transition-state theory on HSE06-D3(BJ)//r²SCAN+rVV10 run on Si(100)-(2×1), with one Cl on each dimer atom, etch step (*Si)2(*SiCl)SiCl + H(g) → (*Si)(*SiCl)SiHCl + *Si• (H• breaking the Si-Si back bond), 1.18 nm² cell (remark: this method missed its lab check on barriers; semilocal DFT tends to lower or remove radicals' barriers; the saddle may be that of another motion) finished: log10 of the gas-surface reaction rate per open site in s⁻¹ at 1 Torr and 25 °C, gas phase as the initial state = 4.9, log10 of the gas-surface reaction rate per open site in s⁻¹ at 1 Torr and 250 °C, gas phase as the initial state = 5.1, log10 of the gas-surface reaction rate per open site in s⁻¹ at 1 Torr and 600 °C, gas phase as the initial state = 5.2
transition-state theory on HSE06-D3(BJ)//r²SCAN+rVV10 run on NH2-terminated α-cristobalite SiO2(101) at 4.9 NH2 nm⁻², etch step (*O)3Si(NH2) + HCl(g) → (*O)2SiCl(NH2) + *OH (HCl breaking the Si-O back bond), 1.63 nm² cell (remark: r2SCAN+rVV10 missed its lab check on barriers; a higher saddle may lie on the way; the surface is metastable, as it has a lower form) finished: log10 of the elementary-step rate per free surface site in s⁻¹ from the gas at p = 1 Torr and T = 250 °C = -10.0, log10 of the elementary-step rate per free surface site in s⁻¹ from the gas at p = 1 Torr and T = 600 °C = -5.2
transition-state theory on r²SCAN+rVV10 run on amorphous GaF3, ligand transfer F* + SiCl4 → Cl* + SiFCl3, which hands Cl to a top Ga atom (originally bonded to 5 F), 1.39 nm² cell (remark: this method missed its lab check on barriers; one site of one small amorphous model) finished: log10 of the gas-surface reaction rate per open site in s⁻¹ at 1 Torr and 150 °C, gas phase as the initial state = 1.4, log10 of the gas-surface reaction rate per open site in s⁻¹ at 1 Torr and 250 °C, gas phase as the initial state = 1.3, log10 of the gas-surface reaction rate per open site in s⁻¹ at 1 Torr and 350 °C, gas phase as the initial state = 1.2, log10 of the rate constant (s⁻¹) from the adsorbed state at 150 °C = 6.8, log10 of the rate constant (s⁻¹) from the adsorbed state at 250 °C = 7.7, log10 of the rate constant (s⁻¹) from the adsorbed state at 350 °C = 8.3
transition-state theory on r²SCAN+rVV10 run on H-terminated Ge(111), reaction GaCH3(g) + H* → GaH(CH3)* (insertion in a surface bond) at a surface Ge atom, 1.25 nm² cell (remark: not checked against measurements) finished: common logarithm of the barrier-crossing frequency per free site, in s⁻¹, from the gas at 1 Torr and 300 °C = 0.6, common logarithm of the barrier-crossing frequency per free site, in s⁻¹, from the gas at 1 Torr and 400 °C = 0.9, common logarithm of the barrier-crossing frequency per free site, in s⁻¹, from the gas at 1 Torr and 500 °C = 1.1, log10 of the rate constant in s⁻¹ from the adsorbed state at 300 °C = 8.3, log10 of the rate constant in s⁻¹ from the adsorbed state at 400 °C = 8.8, log10 of the rate constant in s⁻¹ from the adsorbed state at 500 °C = 9.2
transition-state theory on rev-vdW-DF2//r²SCAN+rVV10 run on adsorbate-free GaN(10-10), etch step NF3(g) → 3 F (each on 1 Ga) + N (on 1 N), which frees N2, with the surface's Ga-N formed, and Ga-N and Ga-N parted (NF3 breaking its N-F bond), 0.99 nm² cell (remark: not checked against measurements) finished: log10 of the elementary-step rate per free surface site in s⁻¹ from the gas at p = 1 Torr and T = 250 °C = 4.3, log10 of the elementary-step rate per free surface site in s⁻¹ from the gas at p = 1 Torr and T = 600 °C = 3.8
transition-state theory on r²SCAN+rVV10 run on monolayer MoS2 with a top-layer S vacancy fraction of 1/16, etch step CH3Cl(g) → CH3 (near the surface, with no covalent bond to it) + Cl (on 3 Mo) (CH3Cl breaking its C-Cl bond), 1.40 nm² cell (remark: not checked against measurements) finished: log10 of the elementary-step rate per free surface site in s⁻¹ from the gas at p = 1 Torr and T = 25 °C = -6.2, log10 of the elementary-step rate per free surface site in s⁻¹ from the gas at p = 1 Torr and T = 250 °C = -2.5, log10 of the elementary-step rate per free surface site in s⁻¹ from the gas at p = 1 Torr and T = 600 °C = -0.3, log10 of the rate constant in s⁻¹ for reaction from the adsorbed state at 25 °C = -1.5, log10 of the rate constant in s⁻¹ for reaction from the adsorbed state at 250 °C = 3.8, log10 of the rate constant in s⁻¹ for reaction from the adsorbed state at 600 °C = 6.7
transition-state theory on ωB97M-V//r²SCAN+rVV10 run on chlorinated (-111) facet of m-HfO2 carrying 9.2 Cl per square nanometre, ligand transfer Cl* + Ga(CH3)3 → CH3* + GaCl(CH3)2, which hands CH3 to a top Hf atom (originally bonded to 4 O and 3 Cl), 1.31 nm² cell (remark: r2SCAN+rVV10 missed its lab check on barriers; a lower path may exist; includes the strain of a crowded layer; the saddle may be that of another motion; this method's largest rise lies between other states) finished: log10 of the gas-surface reaction rate per open site in s⁻¹ at 1 Torr and 150 °C, gas phase as the initial state = -14.4, log10 of the gas-surface reaction rate per open site in s⁻¹ at 1 Torr and 250 °C, gas phase as the initial state = -12.0, log10 of the gas-surface reaction rate per open site in s⁻¹ at 1 Torr and 350 °C, gas phase as the initial state = -10.3, log10 of the rate constant (s⁻¹) from the adsorbed state at 150 °C = -8.2, log10 of the rate constant (s⁻¹) from the adsorbed state at 250 °C = -4.7, log10 of the rate constant (s⁻¹) from the adsorbed state at 350 °C = -2.3
transition-state theory on RPBE//r²SCAN+rVV10 run on α-Al2O3 (0001), clean surface, etch step CH3Cl(g) → CH3 (on 1 O) + Cl (on 1 Al), with the surface's O-Al and O-Al formed (CH3Cl breaking its C-Cl bond), 1.37 nm² cell (remark: not checked against measurements) finished: log10 of the gas-surface reaction rate per open site in s⁻¹ at 1 Torr and 250 °C, gas phase as the initial state = -8.2, log10 of the gas-surface reaction rate per open site in s⁻¹ at 1 Torr and 600 °C, gas phase as the initial state = -4.2, log10 of the rate constant (s⁻¹) from the adsorbed state at 25 °C = -9.1, log10 of the rate constant (s⁻¹) from the adsorbed state at 250 °C = -0.1, log10 of the rate constant (s⁻¹) from the adsorbed state at 600 °C = 4.7
transition-state theory on HSE06-D3(BJ)//r²SCAN+rVV10 run on clean rutile GeO2(110) surface, etch step Br2(g) → Br (on 1 Ge) + Br (on 1 O) (Br2 breaking its Br-Br bond), 1.07 nm² cell (remark: not checked against measurements; may be too low, as electrons may enter the slab's coarsely sampled conduction band; sensitive to the slab's thickness) finished: log10 of the elementary-step rate per free surface site in s⁻¹ from the gas at p = 1 Torr and T = 250 °C = -3.6, log10 of the elementary-step rate per free surface site in s⁻¹ from the gas at p = 1 Torr and T = 600 °C = -1.4, log10 of the rate constant in s⁻¹ for reaction from the adsorbed state at 25 °C = -8.6, log10 of the rate constant in s⁻¹ for reaction from the adsorbed state at 250 °C = 0.2, log10 of the rate constant in s⁻¹ for reaction from the adsorbed state at 600 °C = 5.0
transition-state theory on ωB97M-V//r²SCAN+rVV10 run on α-AlF3(01-12) decorated with a single added AlF3 unit, ligand transfer F* + GeCl4 → Cl* + GeFCl3, which hands Cl to the added Al atom (originally bonded to 5 F), 1.92 nm² cell (remark: r2SCAN+rVV10 missed its lab check on barriers; a higher saddle may lie on the way; a lower path may exist; the barrier may be largely the molecule's release from another site; the products lie above the transition state) finished: log10 of the gas-surface reaction rate per open site in s⁻¹ at 1 Torr and 150 °C, gas phase as the initial state = -6.5, log10 of the gas-surface reaction rate per open site in s⁻¹ at 1 Torr and 250 °C, gas phase as the initial state = -4.9, log10 of the gas-surface reaction rate per open site in s⁻¹ at 1 Torr and 350 °C, gas phase as the initial state = -3.7, log10 of the rate constant (s⁻¹) from the adsorbed state at 150 °C = -2.6, log10 of the rate constant (s⁻¹) from the adsorbed state at 250 °C = 0.5, log10 of the rate constant (s⁻¹) from the adsorbed state at 350 °C = 2.6
transition-state theory on HSE06-D3(BJ)//r²SCAN+rVV10 run on amorphous HfF4 model, ligand transfer F* + Zn(CH3)2 → CH3* + ZnF(CH3), which hands CH3 to a top Hf atom (originally bonded to 6 F), 1.39 nm² cell (remark: r2SCAN+rVV10 missed its lab check on barriers; one site of one small amorphous model; the products lie above the transition state) finished: log10 of the gas-surface reaction rate per open site in s⁻¹ at 1 Torr and 250 °C, gas phase as the initial state = 4.2, log10 of the gas-surface reaction rate per open site in s⁻¹ at 1 Torr and 350 °C, gas phase as the initial state = 3.6, log k (k in s⁻¹) for barrier crossing from the initial state at 150 °C = 11.4, log k (k in s⁻¹) for barrier crossing from the initial state at 250 °C = 11.5, log k (k in s⁻¹) for barrier crossing from the initial state at 350 °C = 11.7
transition-state theory on rev-vdW-DF2//r²SCAN+rVV10 run on pristine (110) facet of InP, reaction SiH4(g) → SiH3* + H* (dissociative adsorption; SiH3 goes to the P atom and H to the In atom) at two top atoms that face each other across a trough (bare In and bare P), 1.47 nm² cell (remark: r2SCAN+rVV10 missed its lab check on barriers) finished: common logarithm of the reaction rate in s⁻¹ per open site under 1 Torr of reactant gas at 400 °C = 1.0, common logarithm of the reaction rate in s⁻¹ per open site under 1 Torr of reactant gas at 550 °C = 1.2, common logarithm of the reaction rate in s⁻¹ per open site under 1 Torr of reactant gas at 700 °C = 1.4, log10 of the rate constant (s⁻¹) for reaction from the adsorbed state at 400 °C = 7.7, log10 of the rate constant (s⁻¹) for reaction from the adsorbed state at 550 °C = 8.2, log10 of the rate constant (s⁻¹) for reaction from the adsorbed state at 700 °C = 8.6
transition-state theory on RPBE//r²SCAN+rVV10 run on TiN(111), with a full layer of NH in the places of the next N, reaction N-H* + SiH2Cl2 → N-SiH2Cl* + HCl (first ligand exchange), 0.93 nm² cell (remark: r2SCAN+rVV10 missed its lab check on barriers; this method's largest rise lies between other states) finished: common logarithm of the barrier-crossing frequency per free site, in s⁻¹, from the gas at 1 Torr and 100 °C = -13.6, common logarithm of the barrier-crossing frequency per free site, in s⁻¹, from the gas at 1 Torr and 200 °C = -10.5, common logarithm of the barrier-crossing frequency per free site, in s⁻¹, from the gas at 1 Torr and 300 °C = -8.4, common logarithm of the barrier-crossing frequency per free site, in s⁻¹, from the gas at 1 Torr and 400 °C = -7.0
transition-state theory on ωB97M-V//r²SCAN+rVV10 run on Cl-covered Ge(001)-2×1, reaction Ge2H6(g) + Cl* → GeH3* + GeH3Cl(g) (exchange with a surface group; the two bonds swap partners) at a surface Sn atom next to Ge, 2.56 nm² cell (remark: not checked against measurements; other bonds change too) finished: common logarithm of the barrier-crossing frequency per free site, in s⁻¹, from the gas at 1 Torr and 300 °C = -10.2, common logarithm of the barrier-crossing frequency per free site, in s⁻¹, from the gas at 1 Torr and 400 °C = -8.3, common logarithm of the barrier-crossing frequency per free site, in s⁻¹, from the gas at 1 Torr and 500 °C = -6.8, log10 of the rate constant in s⁻¹ from the adsorbed state at 300 °C = -2.2, log10 of the rate constant in s⁻¹ from the adsorbed state at 400 °C = 0.3, log10 of the rate constant in s⁻¹ from the adsorbed state at 500 °C = 2.1
transition-state theory on r²SCAN+rVV10 run on fluorinated anatase TiO2(101) (5.2 terminal F nm⁻², 5.2 bridging F nm⁻²), etch step *TiF + HCl(g) → *TiF-Cl + H (on 1 O), where Cl is shared with Ti (HCl splitting its H-Cl bond), at a site with one Ti that starts bonded to O at 1.86, O at 1.93, O at 1.93, O at 1.96, O at 2.00 and F at 1.98 Å, 1.16 nm² cell (remark: not checked against measurements; a lower path may exist) finished: log10 of the elementary-step rate per free surface site in s⁻¹ from the gas at p = 1 Torr and T = 25 °C = -27.7, log10 of the elementary-step rate per free surface site in s⁻¹ from the gas at p = 1 Torr and T = 250 °C = -14.9, log10 of the elementary-step rate per free surface site in s⁻¹ from the gas at p = 1 Torr and T = 600 °C = -8.0, log10 of the rate constant in s⁻¹ for reaction from the adsorbed state at 25 °C = -21.8, log10 of the rate constant in s⁻¹ for reaction from the adsorbed state at 250 °C = -7.8
transition-state theory on r²SCAN+rVV10 run on β-Si3N4(0001) at a coverage of 6.0 F nm⁻² plus 6.0 NH nm⁻², ligand transfer F* + SiHCl(CH3)2 → Cl* + SiHF(CH3)2, which hands Cl to a top Si atom (originally bonded to 3 N and 1 F), 1.50 nm² cell (remark: this method missed its lab check on barriers) finished: log10 of the gas-surface reaction rate per open site in s⁻¹ at 1 Torr and 150 °C, gas phase as the initial state = -21.7, log10 of the gas-surface reaction rate per open site in s⁻¹ at 1 Torr and 250 °C, gas phase as the initial state = -17.6, log10 of the gas-surface reaction rate per open site in s⁻¹ at 1 Torr and 350 °C, gas phase as the initial state = -14.7, log10 of the rate constant (s⁻¹) from the adsorbed state at 150 °C = -15.1, log10 of the rate constant (s⁻¹) from the adsorbed state at 250 °C = -9.9, log10 of the rate constant (s⁻¹) from the adsorbed state at 350 °C = -6.4